gaseous SiH2(OEt)2, name: diethoxysilane
functional: CCSD(T)//ωB97X-D3(BJ)
remark: not checked against measurements
ionization energy without geometry relaxation: 10.59 eV
adiabatic ionization energy: 9.87 eV

the gas-phase dissociation SiHFI → SiHF + I
functional: ωB97M-V//ωB97X-D3(BJ)
remark: not checked against measurements
bond dissociation energy D_0: 1.69 eV

amorphous ternary oxide containing gallium and zinc in a mole ratio of 1 to 5, Zn atom (neighbours O at 1.83, 1.91 and 1.96 Å; nearest metal Zn at 2.94 Å; 2.34 Å from the defect) at an O vacancy (charge +1; the missing O was bonded to 5 Zn; nearest metals Zn at 2.2 Å, Zn at 2.2 Å, Zn at 2.3 Å, Zn at 2.4 Å and Zn at 2.7 Å)
functional: r2SCAN
remark: not checked against measurements; a learned potential made the glass; it may ionize in a larger cell; the isotropic part lacks core polarization; this form is never the stable one in HSE06
isotropic ⁶⁷Zn hyperfine coupling constant: 12.8 MHz
⁶⁷Zn hyperfine coupling A_xx (smallest-magnitude principal value): 10.0 MHz
principal ⁶⁷Zn hyperfine coupling constant of intermediate magnitude: 12.0 MHz
zinc-67 principal hyperfine parameter A of largest magnitude: 16.4 MHz

bcc W(110)/C (7 atoms/nm²)/bcc W(110) interface, listed from the bottom up, close-packed rows parallel
functional: RPBE
remark: the same calculation in r2SCAN missed its lab check; an idealized interface
work of separation for the easiest cleavage plane: 4.67 J m-2

an O vacancy near the interface of amorphous Al2O3 on β-Ga2O3(-201), 3.3 Å into the β-Ga2O3 from interface 1, total charge +1, reaction: H in the O vacancy → the vacancy + H on a nearby anion
functional: r2SCAN
remark: one path at one site in one model; not checked against measurements
E_TS − E_IS: 2.43 eV

Li2Ga [Cmcm], r2SCAN structure, axes c < a < b
functional: LAK + Boltzmann transport with a constant mean free path
remark: the same calculation in r2SCAN missed its lab check
295 K Hall concentration (unsigned, from the mean Hall coefficient): 4.15 ×10²² cm⁻³
Hall mobility at 295 K divided by the mean free path in nm: 0.980 cm²/Vs

iridium (Ir) [Fm-3m], type A step (close-packed edge, {100}-type riser) between (111) terraces, unreconstructed, one layer high
functional: LDA on rescaled PBEsol geometries
remark: not checked against measurements; not resolved from the numerical error
step-step repulsion strength A (energy per length A/w² at step spacing w): 266 meV Å

bilayer H-MoTe2 with 3R-type AbA BcB stacking, sites lettered from the bottom, anions in capitals, in an applied vertical field D/ε0, positive upward, atoms held fixed
functional: rev-vdW-DF2
remark: not checked against measurements
electronic polarizability per area α_⊥/ε_0 (from the slope of the potential step versus applied field): 12.79 angstrom

an interstitial O2 molecule in amorphous In-Ga-Zn oxide (In:Ga:Zn = 2:1:2), at a site beside a void where it rests at charge 0 as a triplet O2 molecule, with O bonded to Zn at 2.45 Å, and O bonded to no metal, Fermi level at the conduction band minimum, against O2 gas
functional: HSE06 (relaxed in HSE06)
remark: a learned potential made the glass; not checked against measurements, and a related check on crystals missed; without dispersion; one site in one model; includes a lasting rearrangement of the glass
formation energy in charge state 0: 1.56 eV

2H-tungsten diselenide, point defect Be_W
functional: HSE06
remark: a lower state may be missing; unreliable, as a larger cell changes the relaxation energy greatly
reorganisation energy λ for hole capture by a centre of charge -2: 0.11 eV
⟨ħω⟩ (h⁺ capture, initial q = -2): 13 meV

interstitial H in amorphous In-Ga-Zn oxide (In:Ga:Zn = 1:3:2), 168-atom sample no. 2
functional: r2SCAN
remark: a learned potential made the glass; the activation energy is too high, to judge by measurements
minimax barrier for long-range diffusion starting at the lowest-energy site, charge state +1: 1.33 eV

clean Mo(110), reaction Hf(NMe2)4 → C8H23HfN4* + H* (by C-H scission; Hf(NMe2)4 = tetrakis(dimethylamido)hafnium) at a full inhibitor layer of trimethoxy(propyl)silane (bound by Si(nPr)(OMe)3 → SiC5H13O2* + CH2O* + ½ H2; 2.0 per nm²), 1.54 nm² cell, gas at 10 Pa
functional: transition-state theory on r2SCAN+rVV10
remark: not checked against measurements; the inhibitors move aside, over an unknown barrier; with estimated vibrations
activation energy for reaction out of the adsorbed state from the Arrhenius equation at 250 °C: 0.89 eV
log10 of the forward prefactor in s⁻¹ at 250 °C, with the adsorbed state as the initial state: 9.1
log10 k_fwd (k_fwd in s⁻¹, adsorbed reactant) at 250 °C: 0.6
decadic logarithm of the reverse reaction rate constant, k in s⁻¹, at 250 °C: 1.8
log10 of the reactive uptake coefficient at 250 °C: -12.0

Co_3 supported on CH3-passivated Si(111), every top-layer Si atom capped by a single CH3, lowest form found, unreacted with the surface
functional: PBEsol
remark: the same calculation in r2SCAN+rVV10 missed its lab check; may include a change of the surface itself; an atom lies within the surface; the flat form isn't level
E/atom above the bulk metal: 1.12 eV
per-atom atomisation energy of the adsorbed cluster into gas-phase atoms, leaving the clean slab: 4.70 eV

tetragonal lead titanate [P4mm], point defect Cu_i
functional: DD-RSH-CAM
remark: a lower state may be missing; less sure for a partly filled d or f shell; this method missed its lab check
transition level ε(+2/+1) measured from the VBM: 2.79 eV
transition level ε(+2/+1) measured down from the CBM: 1.09 eV

amorphous In-Ga-Zn oxide (In:Ga:Zn = 4:1:1), Ga atom (neighbours O at 1.88, 1.90, 1.92 and 1.96 Å; H at 1.79 Å; nearest metal In at 3.11 Å; 1.79 Å from the defect) at an O vacancy holding one H (charge +1; as H on metal; the missing O was bonded to 2 In, 1 Ga and 1 Zn; nearest metals Ga at 2.0 Å, Zn at 2.2 Å, In at 2.4 Å, In at 2.6 Å and In at 2.8 Å)
functional: HSE06 on r2SCAN geometries
remark: such values missed their lab check; a learned potential made the glass; the sign means little, as η is near 1
C_Q(⁷¹Ga): 10.5 MHz
electric field gradient asymmetry parameter: 0.99

CH3C(O)CHC(O)CH2O_ads on copper (111)
functional: r2SCAN+rVV10//rev-vdW-DF2
remark: the same calculation in rev-vdW-DF2 missed its lab check
formation energy w.r.t. CH4(g) + H2O(g) + H2(g): 6.43 eV

pseudomorphic Co on bare cubic TaN(100)
functional: PBEsol
remark: the same calculation in r2SCAN+rVV10 missed its lab check on wetting; depends on the slab's thickness, as the crystal is unstable; a layer relaxed to another structure in this method; a soft, vacancy-free slab, unlike the real crystal; the slab's layers can slide, which moves energies by 0.2 eV
energy cost per film atom of growing monolayer 1 from strain-free bulk metal (negative when wetting is favoured): 1.00 eV
formation energy per atom of monolayer 2 relative to the unstrained bulk metal: 0.00 eV
surface energy change Δγ at 1 ML, with the film metal referenced to its bulk: 1.66 J m-2
binding energy per atom of the first monolayer relative to free atoms (positive = bound): 4.82 eV

gas-phase reaction [In(NEtMe)3]2 → 2 In(NEtMe)3
functional: ωB97M(2)//PBE0-D3(BJ)
remark: not checked against measurements
ΔH_298K of dissociation: 197.0 kJ/mol

the gas-phase dissociative electron attachment e⁻ + TaCl2Br3 → TaCl2Br2⁻ + Br
functional: ωB97M-V//ωB97X-D3(BJ)
remark: not checked against measurements; far from the other functionals
thermochemical threshold at 0 K: 0.60 eV

Ba3Al2Ge2 [Immm], r2SCAN structure, axes a < b < c
functional: HSE06
Sharvin conductance per unit area through the (001) plane: 0.0445 ×10¹⁵ S/m²
Sharvin conductance per unit area through the (100) plane: 0.226 ×10¹⁵ S/m²
Sharvin conductance per unit area through the (010) plane: 0.161 ×10¹⁵ S/m²
Sharvin conductance per unit area through the (110) plane: 0.214 ×10¹⁵ S/m²
Sharvin conductance per unit area through the (101) plane: 0.221 ×10¹⁵ S/m²
Sharvin conductance per unit area through the (011) plane: 0.156 ×10¹⁵ S/m²

titanium trialuminide (Al3Ti) [I4/mmm], O atoms randomly occupying interstitial sites, D022 structure, 6.2 per 100 lattice sites
functional: r2SCAN on PBEsol geometries
N(E_F): 0.42 states/(eV atom)

GeH(GeH3)2-H oxidation at the Ge-H bond (Ge cluster model, oxidant: H2O2, solvent: water), 1 further explicit water, etchant at 1 mol/L, one-step oxidation
functional: ωB97M-V/C-PCM//B3LYP-D4
remark: this method missed its lab check; B3LYP-D4 and ωB97M-V disagree, so the saddle may be misplaced; probably too high, as this functional overestimates saddles with a long O-O bond; ωB97M-V's barriers for Ge and SiGe are far above those from measured etch rates
activation free energy at 25 °C (largest rise from the reactants or any earlier minimum): 176.8 kJ/mol
log₁₀(k_TST/s⁻¹) per bond (25 °C, [etchant] = 1 M): -18.2

Si–O bond cleavage in the silicon oxynitride cluster model Si(NH2)3-OSiH3 by H3PO4 in aqueous solution, 3 further explicit waters, etchant at 1 mol/L, associative path
functional: ωB97M-V/SMD//B3LYP-D4
remark: this method missed its lab check
relative electronic energy of the product complex (separated reactants set to zero): -96.2 kJ/mol

unsupported (111) nanosheet comprising 5 cationic layers of orthorhombic Pca21-ZrO2, polar axis c, with 1 H2O taken up on each face per 46 Å² cell
functional: r2SCAN+rVV10
remark: not checked against measurements; it may have no barrier to the lower form; only metastable
mean bond length of oxygen with 2 cation neighbours on the positively polarised face: 2.06 angstrom
average Bader charge of O_2c on the P+ surface: -1.31 e
mean bond length of oxygen with 3 cation neighbours on the positively polarised face: 2.14 angstrom
average Bader charge of O_3c on the P+ surface: -1.33 e
mean bond length of oxygen with 4 cation neighbours on the positively polarised face: 2.19 angstrom
average Bader charge of O_4c on the P+ surface: -1.35 e

amorphous ternary oxide containing gallium and zinc in a mole ratio of 5 to 1, O atom (of a hydroxyl; neighbours Zn at 1.98 Å (which has 5 O), Ga at 2.11 Å (5 O), Ga at 2.18 Å (5 O); H at 0.969 Å; 0.97 Å from the defect) at interstitial H (charge +1; as a hydroxyl; nearest metals Ga at 2.4 Å, Zn at 2.4 Å, Ga at 2.6 Å, Ga at 3.1 Å and Ga at 3.2 Å)
functional: r2SCAN
remark: not checked against measurements; a learned potential made the glass; without the cell's charged background, about 0.2 eV higher per unit of positive charge; with the core hole its sign may differ
O 1s binding energy shift without final-state effects, relative to the O average in the defect-free film: 0.92 eV
initial-state contribution to the O 1s binding energy shift, referenced to the same atom with no defect present: 1.86 eV

wurtzite Al0.75Sc0.25N with Mg on 12.5% of the cation sites and compensating vacancies on 4.17% of the N sites, stress-free, one quasi-random Al30Sc12Mg6N46 cell, uniform polarization reversal through the layered hexagonal structure
functional: r2SCAN
remark: not checked against measurements
energy barrier for polarization reversal: 70.4 meV per formula unit
ΔE between final and initial polarization states, E_final − E_initial, with dopants kept on their original sites: 10.9 meV per formula unit

a-InGaZnO4, O atom (neighbours Ga at 1.78 Å (which has 3 O), Zn at 1.94 Å (5 O), Zn at 2.05 Å (6 O); 2.83 Å from the defect) at an O vacancy (charge +1; the missing O was bonded to 1 In, 1 Ga and 2 Zn; nearest metals Ga at 1.9 Å, Zn at 2.2 Å, Zn at 2.3 Å, In at 2.5 Å and Zn at 3.3 Å)
functional: r2SCAN
remark: not checked against measurements; a learned potential made the glass; it may ionize in a larger cell; this form is never the stable one in HSE06
¹⁷O Fermi contact term: -43.2 MHz
smallest-magnitude principal value of the ¹⁷O hyperfine tensor: -33.4 MHz
principal value of A(¹⁷O) with the second-largest magnitude: -33.7 MHz
principal ¹⁷O HFCC (largest in magnitude): -62.3 MHz

wurtzite AlN with B on 16.7% of the cation sites, (0001) film at +1% biaxial strain, one quasi-random Al40B8N48 cell, uniform polarization reversal through the layered hexagonal structure
functional: r2SCAN+rVV10
volume per cation at the transition state: 18.83 Å^3
(c/a)_TS: 1.535
calculated VBM–CBM gap (at the transition state): 3.66 eV

Si-N cleavage reaction in the SiN_x wet etch by aqueous HCl (model cluster SiF3-NHSiH3), 3 further explicit waters, etchant at 1 mol/L, its parts already together, associative path
functional: ωB97M-V/C-PCM//B3LYP-D4
remark: this method missed its lab check; the change with temperature is unreliable; ωB97M-V's Si-N barriers are far below those from measured etch rates
per-bond log10 TST rate (rate in s⁻¹) for 1 M preassociated etchant at T = 80 °C: 2.5

molybdenum monocarbide (MoC) [P-6m2], cobalt diffusing by the vacancy mechanism, on Mo's site, paired with a vacancy of Mo, rich limits set by the pure elements or spontaneous vacancies, ignoring other compounds
functional: r2SCAN
remark: this method missed its lab check; diffusion in real samples may be far faster
Q with thermal equilibrium vacancies (Mo-rich limit): 8.47 eV
Q with thermal equilibrium vacancies (C-rich limit): 8.04 eV

interstitial K in amorphous GeO2, Fermi level at mid-gap
functional: DD-PBE0 on r2SCAN geometries
remark: not checked against measurements; a learned potential made the glass
thermodynamically stable charge state: 1 e

zinc oxide (ZnO), point defect Au_Zn, charge +2, spin 1/2, about Cs symmetry, nucleus: Au with 5 O at 2.01 to 2.31 Å, part of the defect, 2.31 Å from the atom with the most spin
functional: PBEsol on HSE06 geometries
remark: transition-metal guests' couplings missed their lab check; the orbital term is left out, and may be large
¹⁹⁷Au isotropic hyperfine coupling constant: 15.3 MHz
b(¹⁹⁷Au) (A_∥ = A_iso + 2b): 7.02 MHz